compound, system, method, remark, "core-level Al 2p3/2 binding energy (from the vacuum level of the adsorbate-free surface, calibrated to one measured line) [eV]"
amorphous Al₂O₃ with 7.2 OH groups/nm², "surface Al atom (bonded to 6 O; 3.6 Å below the adsorbate-free surface's top heavy atom) beside reacted F2 (split into 2 × F (on Al)), coverage 0.90 per nm²", PBEsol ΔSCF on r²SCAN+rVV10 geometries, "its lab check passed, but had no case like this; one small patch, and a learned potential made the glass; the surface is metastable, as it has a lower form; its calibration, in a metal, may not carry over; other products may be lower", 79.23